Calculated properties

We ran r²SCAN+rVV10 on SiTeSe (P21/c) and found that its computed Eg is 1.56 eV.